Calculated properties

crystal & case & method & remark & ΔE$_B$(Mo 3d) relative to the same atom in the defect-free system [eV] \\
\hline
monolayer MoS$_2$ capped with amorphous Al$_2$O$_3$ & Mo atom (bonded to 5 S at 2.37 to 2.39 Å; 2.4 Å from the defect's centre; 2.9 Å into the monolayer MoS2 from the other interface) at an S vacancy (charge -2; spin moment 2 μB; 1.6 Å into the monolayer MoS2 from the interface) in a stack & HSE06 ΔSCF on HSE06+D3(BJ) geometries & atoms' shifts narrowly missed their lab check; one small model of the interface; the mean of any spin-split line & -1.67 \\